At the r2SCAN+rVV10 level, the reaction Ca* + Htfac(g) → Ca(tfac)* + H* (on O) (tfac = trifluoroacetylacetonate) at a top Ca atom (originally bonded to 5 O) on clean (100) surface of CaO (1.37 nm² cell) (remark: not checked against measurements) shows a reaction energy of the ligand's uptake of -2.65 eV. At the RPBE//r2SCAN+rVV10 level, the reaction Ti(OiPr)* + iPrOH(g) → Ti(OiPr)2* + H* (on O) at a top Ti atom (originally bonded to 5 O) on clean (110) facet of rutile-structured TiO2 (1.15 nm² cell) (remark: not checked against measurements; a state may be metastable; sensitive to the slab's thickness) shows a reaction energy of the ligand's uptake of 1.09 eV. At the ωB97M-V//r2SCAN+rVV10 level, the reaction Mg* + F* + iPrOH(g) → Mg(OiPr)* + HF(g) at a top Mg atom (originally bonded to 5 F) on (110) surface of MgF2 (1.58 nm² cell) (remark: not checked against measurements) shows a reaction energy of the ligand's uptake of 0.29 eV. According to RPBE//r2SCAN+rVV10, the reaction Y* + F* + HBr(g) → YBr* + HF(g) at a top Y atom (originally bonded to 8 F) on (010) surface of YF3 (1.66 nm² cell) (remark: not checked against measurements) has a reaction energy of the ligand's uptake of 0.33 eV. According to HSE06-D3(BJ)//r2SCAN+rVV10, the reaction Al* + F* + CH3COOH(g) → Al(CH3COO)* + HF(g) at the added Al atom (originally bonded to 5 F) on alpha-AlF3 (01-12) slab with one surplus AlF3 formula unit on the surface (1.92 nm² cell) (remark: not checked against measurements; a state may be metastable) has a reaction energy of the ligand's uptake of -0.50 eV. At the ωB97M-V//r2SCAN+rVV10 level, the reaction Ni* + F* + H2(g) → NiH* + HF(g) at a top Ni atom (originally bonded to 5 F) on (110) surface of NiF2 (1.20 nm² cell) (remark: not checked against measurements) shows a reaction energy of the ligand's uptake of 1.21 eV. According to HSE06-D3(BJ)//r2SCAN+rVV10, the reaction ZrH* + F* + SiH4(g) → ZrH2* + SiH3F(g) at a top Zr atom (originally bonded to 6 F) on ZrF4 in the amorphous phase (1.39 nm² cell) (remark: not checked against measurements; one site of one small amorphous model) has a reaction energy of the ligand's uptake of 0.94 eV. According to RPBE//r2SCAN+rVV10, the reaction Cu* + pyridine(g) → Cu(py)* (py = pyridine) at a top Cu atom (originally bonded to 3 Cl) on (110) surface of CuCl (1.60 nm² cell) (remark: not checked against measurements; the whole slab distorted, so it may not be the real surface) has a reaction energy of the ligand's uptake of -0.03 eV. According to HSE06-D3(BJ)//r2SCAN+rVV10, the reaction Ga(dmae)* + F* + Hdmae(g) → Ga(dmae)2* + HF(g) (dmae = 2-dimethylaminoethoxide) at a top Ga atom (originally bonded to 5 F) on (01-12) GaF3 at the fivefold site (2.01 nm² cell) (remark: not checked against measurements; a state may be metastable) has a reaction energy of the ligand's uptake of -0.89 eV. According to RPBE//r2SCAN+rVV10, the reaction PbH* + F* + SiH4(g) → PbH2* + SiH3F(g) at a top Pb atom (originally bonded to 7 F) on β-PbF2(111) slab (1.35 nm² cell) (remark: not checked against measurements; a state may be metastable; may include a rearrangement of the surface) has a reaction energy of the ligand's uptake of 0.19 eV. According to ωB97M-V//r2SCAN+rVV10, the reaction HfI* + F* + SiI4(g) → HfI2* + SiFI3(g) at the added Hf atom (originally bonded to 6 F) on HfF4(100) with one added HfF4 unit (1.52 nm² cell) (remark: not checked against measurements) has a reaction energy of the ligand's uptake of -0.18 eV. According to r2SCAN+rVV10, the reaction Cr(acac)2* + F* + Sn(acac)2(g) → Cr(acac)3* + SnF(acac)(g) at a top Cr atom (originally bonded to 5 F) on (01-12) CrF3 at the fivefold site (1.27 nm² cell) (remark: not checked against measurements; a state may be metastable; crowded by its periodic images) has a reaction energy of the ligand's uptake of 1.86 eV. According to HSE06-D3(BJ)//r2SCAN+rVV10, the reaction Hf(NMe2)3* + F* + HNMe2(g) → Hf(NMe2)4* + HF(g) at a top Hf atom (originally bonded to 6 F) on HfF4 in the amorphous phase (1.39 nm² cell) (remark: not checked against measurements; a state may be metastable; one site of one small amorphous model) has a reaction energy of the ligand's uptake of 1.71 eV. At the rev-vdW-DF2//r2SCAN+rVV10 level, the reaction Hf(N2H4)* + N2H4(g) → Hf(N2H4)2* at a top Hf atom (originally bonded to 6 F; already out on the surface, 6.3 Å from its lattice site) on F-covered monoclinic HfO2(-111), 18.3 F atoms/nm² (in a rebuilt form of the surface, 1.31 nm² cell) (remark: not checked against measurements; the surface has many rebuilt forms, and lower ones may exist; the surface is metastable, as it has a lower form) shows a reaction energy of the ligand's uptake of -1.74 eV. According to ωB97M-V//r2SCAN+rVV10, the reaction Y(OCH3)2* + F* + CH3OH(g) → Y(OCH3)3* + HF(g) at a top Y atom (originally bonded to 3 O and 3 F) on fluorinated bixbyite Y2O3(111) with 3.1 F/nm² (1.94 nm² cell) (remark: not checked against measurements) has a reaction energy of the ligand's uptake of 0.53 eV. At the RPBE//r2SCAN+rVV10 level, the reaction Hf(acnac)2* + Cl* + Hacnac(g) → Hf(acnac)3* + HCl(g) (acnac = 4-iminopent-2-en-2-olate) at a top Hf atom (originally bonded to 4 O and 3 Cl) on chlorinated (-111) facet of m-HfO2 carrying 9.2 Cl per square nanometre (1.31 nm² cell) (remark: not checked against measurements; includes the strain of a crowded layer; may include a rearrangement of the surface) shows a reaction energy of the ligand's uptake of 1.11 eV.